Simulation summary

We ran HSE06 hybrid DFT on interstitial Ta in alpha-Al2O3 (R-3c) (charge +2, spin 1/2, about Ci symmetry, nucleus: O with 4 Al at 1.88 to 2.20 Å and 1 Ta at 2.11 Å, 2.11 Å from the atom with the most spin, mean of 2 alike) (remark: this charge is never the stable one) and found that its isotropic ¹⁷O hyperfine constant A_iso is 1.04 MHz, its ¹⁷O anisotropic HFCC A_aniso (A∥ = A_iso + 2A_aniso) is -5.60 MHz, its spin density integrated over the atom's Voronoi cell is 0.056 electrons and its p-projected spin magnetization within the atom's PAW sphere is 0.015 electrons.

When migration of the Re interstitial in dimolybdenum nitride (I4_1/amd) is calculated with r2SCAN meta-GGA (remark: not checked against measurements; the host's order may not be its lowest; the perfect host can distort, which makes this less sure; the ideal crystal is unstable in this method; a lower, disordered structure isn't counted), the barrier to long-range 3D migration is 0.81 eV and the solution energy at the highest saddle point, relative to bulk Re is 7.38 eV.

When HNMe2 adsorbed on bare monoclinic WO3(001) (coverage 0.92 per nm², intact) is calculated with rev-vdW-DF2//r²SCAN+rVV10, the binding energy to the surface (negative if bound) is -1.41 eV.

We ran DD-PBE0 on HSE06 geometries on the Sc_Zr–Ge_Zr center in monoclinic zirconium oxide (charge 0, spin 1/2, about C1 symmetry, nucleus: Zr with 7 O at 2.08 to 2.22 Å, 3.17 Å from the atom with the most spin) (remark: a lower, rearranged state exists; the isotropic part is numerically unsure by about 3 MHz; the isotropic part lacks core polarization) and found that its ⁹¹Zr isotropic hyperfine coupling constant is 4.92 MHz.

When oxygen trapped by the nitrogen vacancy in Nb4N3 (I4/mmm) (energetically most favorable N site) is calculated with PBEsol on rescaled r²SCAN geometries (remark: not checked against measurements; the lowest interstitial has a host atom off its site, which may take a high barrier to reach; in the undisturbed crystal it would dissolve less, bind to vacancies more strongly and perhaps move faster), the log10 of the vacancy concentration per host atom required to trap 50% of the O at 100 °C is -15.5, the log10 of the vacancy concentration per host atom required to trap 50% of the O at 400 °C is -8.6 and the log10 of the vacancy concentration per host atom required to trap 50% of the O at 800 °C is -5.3.

When the V_Ga–Si_Ga center in cubic gallium(III) phosphide (lowest formation energy configuration for each q) is calculated with HSE06 hybrid DFT (remark: the spin is unsure; not checked against measurements), the algebraically smallest eigenvalue of P_ij, the elastic dipole tensor, in the 0 charge state (positive if the crystal expands) is -9.5 eV, the intermediate principal elastic dipole component, charge 0 (sign convention: positive = expansive) is -8.9 eV and the P_1 in the 0 charge state (elastic dipole principal values ordered P_1 ≥ P_2 ≥ P_3, positive for dilatation of the crystal) is -2.6 eV.

We ran ωB97M-V//ωB97X-D3(BJ) on the gas-phase dissociative ionization e⁻ + SbH(tBu)2 → SbH(tBu)⁺ (rearranged) + tBu + 2 e⁻ (remark: not checked against measurements) and found that its thermochemical reaction threshold ΔE(0 K) is 9.55 eV.

When an In atom (bonded to 6 O; 3.71 Å from the defect) at an O vacancy with one H 2.3 Å away (charge -1; as H on metal; the missing O was bonded to 3 In and 1 Ga; the metals nearest to the vacant site are Ga at 1.8 Å, In at 2.1 Å, In at 2.3 Å, In at 2.7 Å and Zn at 3.0 Å) in amorphous oxide with a metal composition of In:Ga:Zn = 3:1:2 is calculated with LAK on r²SCAN geometries (remark: such values missed their lab check, which had only other elements; a learned potential made the glass; the structure isn't a minimum in HSE06; it may ionize in a larger cell; metals trap two of the electrons, and in HSE06 such forms are almost never as stable as charge +1), the nuclear quadrupole interaction constant C_Q(¹¹⁵In) is 155 MHz.

When an O atom (bonded to 4 Zn; 3.22 Å from the defect) at an O vacancy (charge +2; the missing O was bonded to 1 In and 3 Zn; nearest metals Zn at 2.5 Å, In at 2.8 Å, Zn at 2.9 Å, Zn at 3.0 Å and Zn at 3.1 Å) in a-InZnO (In:Zn = 1:2) is calculated with HSE06 on r²SCAN geometries (remark: such values missed their lab check; a learned potential made the glass), the oxygen-17 quadrupolar coupling C_Q is 2.08 MHz.

When S on Si's site next to interstitial C in diamond cubic Si (Fd-3m) (charge +1, Cs symmetry, local vibrational mode: the 2nd highest of 2) is calculated with RPBE at r²SCAN's lattice, the harmonic mode frequency ω (64-site supercell, Brillouin zone sampled at one point) is 770 cm^-1.

We ran RPBE + harmonic transition-state theory on rescaled rev-vdW-DF2 geometries and vibrations on outward diffusive transport of nitrogen at the aluminum termination of θ-CuAl2(001) (initial state: most stable site 2.15–5 Å deep, final state: most stable subsurface site down to 2.15 Å, moving atom: the most weakly adsorbed of 4 N per cell (5.5 nm⁻²), others remain adsorbed) (remark: not checked against measurements) and found that its base-10 logarithm of the rate constant in s⁻¹ at 200 °C is 2.5, its base-10 logarithm of the rate constant in s⁻¹ at 300 °C is 4.3 and its base-10 logarithm of the rate constant in s⁻¹ at 400 °C is 5.6.

We ran LAK on r²SCAN geometries on Se-substituted cubic BN (F-43m) ([Se] = 5.3×10²¹ cm⁻³, 6.25% of N sites) (periodically repeated neutral dopants, lattice constants fixed at the undoped r2SCAN values, no SOC) (remark: not checked against measurements) and found that its free-electron density normalized to the dopant density (n/N_dop) is 1.

When Si3Ge (P-4m2) with a substitutional Te concentration of 3.8×10²⁰/cm³ (3.12% of Ge lattice sites) (ordered alloy supercell, periodic charge-neutral doping, pristine r2SCAN lattice constants, SOC not included) is calculated with LAK on r²SCAN geometries (remark: the same calculation in HSE06 missed its lab check), the calculated Δ(E_C − E_V) of the pristine host with the same density n of jellium-compensated electrons is 0.003 eV.

When the (010) 180° DW in polar Pca21-phase Hf0.944La0.028Ta0.028O2 (tetragonal distortion pattern preserved across the wall, polar layers aligned, single random configuration of 216 sites) is calculated with HSE06 on r²SCAN+rVV10 geometries (remark: not checked against measurements; its three steps pass no Ta), the ⟨E_b⟩ for one-step motion of a flat wall, oxygen staying in its cation tetrahedron is 69 mJ/m².

We ran PBE0-D3(BJ)//ωB97X-D3(BJ) on the gas-phase ion-pair formation e⁻ + ZrH(vinyl)3 → ZrH(vinyl)2⁺ + C2H3⁻ + e⁻ (remark: not checked against measurements) and found that its thermochemical reaction threshold ΔE(0 K) is 9.02 eV.

We ran harmonic transition-state theory on r²SCAN+rVV10//rev-vdW-DF2 on the reaction Pt(MeCp)(CH3)3* → Pt(MeCp)(CH3)2* + CH3* on Pt(111) (remark: the same calculation in rev-vdW-DF2 missed its lab check on barriers; only an estimate, as no saddle converged) and found that its log10 k_fwd (s⁻¹) at 200 °C is 4.9, its log10 k_fwd (s⁻¹) at 300 °C is 6.1, its log10 k_fwd (s⁻¹) at 400 °C is 7.0 and its log10 of the reactive sticking probability at 300 °C is 0.0.

When the Sc_Al–Ca_Al center in 2H-aluminum nitride (charge 0, spin 1/2, about C1 symmetry, nucleus: Sc with 5 N at 2.01 to 2.88 Å, part of the defect, 4.0 Å from the atom with the most spin) is calculated with r²SCAN on HSE06 geometries (remark: not checked against measurements), the e²qQ/h of ⁴⁵Sc is -9.73 MHz.

We ran ωB97M-V//ωB97X-D3(BJ) on the gas-phase dissociation Mg(OH)(Me-amd)⁺ → Mg(Me-amd) + OH⁺ (Me-amd: N,N'-dimethylacetamidinato) (remark: not checked against measurements) and found that its E_diss at 0 K is 10.36 eV.

When the band of the symmetric Ti-Cl stretch of Cl bonded to Rh and Ti (one mode per cell) at the reacting site before the step TiCl3* → TiCl2* + Cl* (earlier: TiCl4 dissociates at its bond to Cl) on clean Rh(111) (cell area 1.0 nm²) is calculated with rev-vdW-DF2 (remark: such values missed their lab check in r2SCAN+rVV10), the vibrational frequency in the harmonic approximation is 316 cm^-1.

When CdTe:I (F-43m, N_I = 4.5×10²⁰ cm⁻³, 3.12% of Te sites) (periodic doping, neutral charge state, lattice vectors held at pristine r2SCAN+rVV10 values, SOC off) is calculated with HSE06 on r²SCAN geometries (remark: not checked against measurements; the sampled k-points may miss some valleys), the Fermi level relative to the conduction band minimum is 1.035 eV.

When the removal of one surface atom as H2O(g) on structurally rearranged OH-functionalized amorphous Ta2O5 that has adsorbed 0.8 HCl molecules per square nanometer (1.27 nm² surface cell) is calculated with r²SCAN+rVV10 (remark: not checked against measurements; an upper bound; one patch of a glass that a learned potential made; the starting surface has a lower form), the energy required for removal at the least strongly held site found, any ligands being taken from the surface is 1.41 eV.

We ran r2SCAN meta-GGA on Li on Ga's site next to Mg on Ga's site in wurtzite GaN (P63mc) (net spin 2 μB at charge +1 and 1 μB at charge 0) (remark: the same atoms are lower as another defect; the spin is unsure; from an extrapolated curve; such values missed their lab check) and found that its Franck–Condon energy E_FC in final charge state +1, from the ground-state geometry of initial charge state 0 is 0.68 eV and its Huang–Rhys factor on the q = +1 potential energy surface, starting from the q = 0 structure is 17.

We ran PBE0-D3(BJ)//ωB97X-D3(BJ) on the gas-phase dissociative electron attachment e⁻ + ScCl2(NHtBu) → ScCl(NHtBu)⁻ (rearranged) + Cl (remark: not checked against measurements) and found that its thermochemical reaction threshold ΔE(0 K) is 4.42 eV.

When Hf on Zn's site in MgZn3Se4 (P-43m) (an ordered alloy) is calculated with HSE06 hybrid DFT, the Hf–Se nearest-neighbour bond length for charge +2 is 2.52 angstrom, the Hf displacement from the ideal lattice site, charge state +2 is 0.02 angstrom, the Hf–Se nearest-neighbour bond length for charge +1 is 2.58 angstrom and the Hf displacement from the ideal lattice site, charge state +1 is 0.01 angstrom.

When Ni on Al's site in InAl3P4 (P-43m) (an ordered alloy) is calculated with DD-RSH-CAM (remark: less sure for a partly filled d or f shell; a charge may not be stable; this method missed its lab check), the trap level E_t − E_v (+1/0) is 0.04 eV and the trap depth E_c − E_t (+1/0) is 2.50 eV.

When an O atom (in CH3O3S; bonded to S, and to Cu of the surface) of reacted MeSO3H (split into CH3O3S (on Cu) and H (on O)) on bare Cu2O (111) substrate (adsorption density 0.81 nm⁻²) is calculated with HSE06 ΔSCF on r²SCAN+rVV10 geometries (remark: not checked against measurements; another termination may be more stable; the surface is metastable, as it has a lower form; includes a rearrangement of the slab; other products may be lower), the O 1s binding energy minus that of O bonded to S in gaseous CH3SO3H is -1.37 eV.

When an O atom (bonded to 4 In; 3.23 Å from the defect) at interstitial H (charge -1; as a hydroxyl; nearest metals In at 2.5 Å, In at 2.7 Å, In at 2.8 Å, In at 3.2 Å and In at 3.3 Å) in amorphous In-Ga-Zn oxide (In:Ga:Zn = 4:1:1) is calculated with HSE06 on r²SCAN geometries (remark: such values missed their lab check; a learned potential made the glass; metals trap two of the electrons, and in HSE06 such forms are almost never as stable as charge +1; includes a lasting rearrangement of the glass), the oxygen-17 quadrupolar coupling C_Q is -3.42 MHz.

We ran LDA on PBEsol geometries on randomly placed Pd atoms on W sites in W (Im-3m) (3.0 per 100 lattice sites) and found that its electronic density of states at the Fermi energy, N(E_F) is 0.52 states/(eV atom).

When the band of the torsion of OH bonded to Si (the 3rd highest in wavenumber of 3 such; one mode per cell) at the reacting site after the step Si-O-H* + HfCl4 → Si-O-HfCl3* + HCl (earlier: SiCl4 binds at O-H and loses Cl as HCl, then H2O replaces the grafted group's Cl with OH, releasing HCl (three times)) on alpha-cristobalite SiO2 (101) surface carrying 4.9 × 10¹⁴ single silanols/cm² (cell area 1.6 nm²) is calculated with rev-vdW-DF2 (remark: not checked against measurements; the product may have lower forms; less sure, as it couples to atoms that were held), the IR intensity per cell with the field normal to the surface is 22 km/mol.

When an ordered monolayer of the carboxylic acid C3H6O2 (R-COOH → RCOO* + H*, R = ethyl, H* on a surface anion) on unpassivated (110) face of rutile-structured SnO2 is calculated with BEEF-vdW on rev-vdW-DF2 geometries (remark: not checked against measurements; sensitive to the slab's thickness; a small difference, which magnifies errors; at one density or more, not every molecule is bonded to the surface; at one density or more, protons moved, so the layer isn't quite the equation's product), the energy change per molecule added on taking the packing density from 3.11 to 4.66 per nm² (negative if energy is released) is -0.7 eV.

When the reaction O-InMe2* + O → O-InOMe* + Me (ligand's substitution by a radical; following O-H* + InMe3 → O-InMe2* + CH4; the grafted In is bonded to one O and one OH of the surface) on bixbyite In2O3(111) with a bridging hydroxyl coverage of 3.4 OH/nm² (1.78 nm² surface cell) is calculated with RPBE//r²SCAN+rVV10 (remark: not checked against measurements), the E_rxn (separated products vs. separated reactants) is -0.73 eV, the reaction energy from separated reactants to adsorbed products, before desorption is -0.67 eV and the E_des (product) is -0.06 eV.

We ran r2SCAN meta-GGA on an In atom (neighbours O at 2.07, 2.11, 2.11, 2.18 and 2.31 Å; nearest metal In at 3.27 Å; 2.18 Å from the defect) at an O vacancy (charge +2; the missing O was bonded to 3 In and 1 Zn; nearest metals In at 2.2 Å, In at 2.4 Å, In at 2.4 Å, Zn at 2.9 Å and Ga at 3.5 Å) in amorphous In-Ga-Zn oxide (In:Ga:Zn = 2:1:1) (remark: not checked against measurements; a learned potential made the glass; includes a lasting rearrangement of the glass; without the cell's charged background, about 0.2 eV higher per unit of positive charge; with the core hole its sign may differ) and found that its initial-state chemical shift of the In 1s binding energy from its mean in the defect-free film is 0.40 eV and its defect-induced initial-state shift in the In 1s binding energy of the same atom is 0.65 eV.